{"compound": "molybdenum diselenide (MoSe2)", "space_group": "P21/m, monoclinic", "method": "DFT-LDA", "remark": "doubtful: it includes the strain energy of another functional's geometry", "ΔHf [eV/atom]": -0.60, "measured": "MoSe2 (P63/mmc): formation enthalpy = -234.4 kJ/mol (298 K, fluorine combustion calorimetry)"}
{"compound": "C3HfTa2", "space_group": "I4/mmm, tetragonal", "method": "r²SCAN", "ΔHf [eV/atom]": -0.89}
{"compound": "HfO6Sr2Zr", "space_group": "P4/mcc, tetragonal", "method": "r²SCAN", "ΔHf [eV/atom]": -3.62}
{"compound": "Ag5Co4Sn3", "space_group": "P3m1, trigonal", "method": "MACE-MPA-0 (machine-learned potential)", "ΔHf [eV/atom]": 0.19}
{"compound": "NiPd", "space_group": "R-3m, rhombohedral", "method": "PET-OMat-S (machine-learned potential)", "ΔHf [eV/atom]": 0.05}
{"compound": "AgCu2S2TaTe2", "space_group": "P2, monoclinic", "method": "DFT-LDA", "ΔHf [eV/atom]": -0.42}
{"compound": "thortveitite-type scandium disilicate", "method": "GGA-PBEsol", "ΔHf [eV/atom]": -3.27}
{"compound": "Ca4In4SbAs3", "space_group": "R3m", "method": "GGA-PBEsol", "ΔHf [eV/atom]": -0.61}
{"compound": "AlGa3N4", "space_group": "P3m1, trigonal", "method": "revPBE+D3(BJ)", "remark": "doubtful: it includes the strain energy of another functional's geometry", "ΔHf [eV/atom]": -0.68}
{"compound": "MoTe4W", "space_group": "Pmma, orthorhombic", "system": "nanosheet, 1 ML", "method": "DFT-LDA", "remark": "doubtful: it includes the strain energy of another functional's geometry", "ΔHf [eV/atom]": -0.08}
{"compound": "RbNaO2", "space_group": "Pmmn", "method": "WC", "remark": "doubtful: it includes the strain energy of another functional's geometry", "ΔHf [eV/atom]": -1.00}
{"compound": "W3MoSe5STe2", "space_group": "Pm", "method": "PET-OMat-S+D3(BJ) (machine-learned potential)", "ΔHf [eV/atom]": -0.50}
{"compound": "Al2CTe", "space_group": "R3m, rhombohedral", "method": "WC", "remark": "doubtful: it includes the strain energy of another functional's geometry", "ΔHf [eV/atom]": 0.06}
{"compound": "Ga3AsN2", "space_group": "Cmc21", "method": "r²SCAN", "ΔHf [eV/atom]": -0.40}
{"compound": "Ge2Se3Sn2Te5", "system": "nanosheet", "method": "GGA-PBEsol", "ΔHf [eV/atom]": -0.03}
{"compound": "O6Sr2TiZr", "space_group": "Fm-3m, cubic", "method": "MACE-MPA-0 (machine-learned potential)", "ΔHf [eV/atom]": -3.32}